Calculated properties

Within LDA, Sn3GeO8 (space group Pmmm) is found to have an electron effective mass of 0.16 mₑ.
Within PBE, GeSnBr₂I₂ (space group R3m, rhombohedral) is found to have an electron effective mass of 0.37 mₑ.
Ca₅ZnO₆ (space group P6̄m2, hexagonal) (-1.5% biaxial strain in the (0001) plane) was studied in PBE, where its electron effective mass equals 0.51 mₑ.
orthorhombic lanthanum dititanate (space group Cmc2₁, orthorhombic) (+3.6% shear strain between [010] and [100]) was studied in LDA, where its electron effective mass equals 1.51 mₑ.
CuYCl4 (space group P2/m) was studied in optB88-vdW (remark: doubtful), where its electron effective mass equals 1.33 mₑ.
Li₈MnO₆ (space group R3̄, rhombohedral) (at 2.5 GPa) was studied in LDA (remark: doubtful), where its electron effective mass equals 4.07 mₑ.
Within PBE, MgMnOS (space group Cm, monoclinic) is found to have an electron effective mass of 0.40 mₑ.
Within PBEsol, GaAl₂As₃ (space group P3m1, trigonal) (-1.6% uniaxial strain along [1-100]) is found to have an electron effective mass of 0.08 mₑ.
Ba2LaNbS6 (space group C2/m) (-0.8% biaxial strain in the (001) plane) was studied in WC, where its electron effective mass equals 0.43 mₑ.
Within r²SCAN, Ba₂TiSnO₆ (space group Pmm2, orthorhombic) is found to have an electron effective mass of 0.39 mₑ.
Within PBE, BaHfO₂S (space group P4/mmm, tetragonal) is found to have an electron effective mass of 0.39 mₑ.
Within rev-vdW-DF2, Ga₂AlB₃N₆ (space group R3, rhombohedral) is found to have an electron effective mass of 0.52 mₑ.
In₆Ga₂Se₅S₃ (space group Pm, monoclinic) (-2.4% biaxial strain in the (001) plane, other dimensions held) was studied in LDA, where its electron effective mass equals 0.11 mₑ.
Within LDA, InAl2F9 (space group P4/mmm) is found to have an electron effective mass of 0.68 mₑ.
CdZnSnO₄ (space group Pmc2₁, orthorhombic) (at 16 GPa) was studied in PBE, where its electron effective mass equals 0.18 mₑ.
A free-standing 2D crystal of Sn₂AsPCl₂ was studied in r²SCAN, where its electron effective mass equals 0.13 mₑ.
Within r²SCAN, Y₃Si₆N₁₁ (space group P4bm, tetragonal) (+3% biaxial strain in the (001) plane, other dimensions held) is found to have an electron effective mass of 1.26 mₑ.
Within PBEsol, Rb4GeS4 (space group P-43m) (-1.5% biaxial strain in the (001) plane) is found to have an electron effective mass of 0.43 mₑ.
SnWO5 (space group C2) was studied in PBEsol, where its electron effective mass equals 1.22 mₑ.
A sheet of HfZrP2Cl2 was studied in PBEsol (remark: doubtful), where its electron effective mass equals 1.86 mₑ.
Within PBEsol, AlGe₂TaO₆ (space group Fm3̄m, cubic) (at 7.5 GPa) is found to have an electron effective mass of 0.27 mₑ.
Within vdW-DF-cx, GaB₃N₃P (space group Pmm2, orthorhombic) is found to have an electron effective mass of 0.54 mₑ.
Y2Al3BN6 (space group Cm) (at 4.5 GPa) was studied in PBE, where its electron effective mass equals 1.32 mₑ.
YSc₂AlN₄ (space group Cm, monoclinic) (+1.5% biaxial strain in the (100) plane) was studied in LDA (remark: doubtful: the gap is so narrow that the bands may be inverted), where its electron effective mass equals 0.26 mₑ.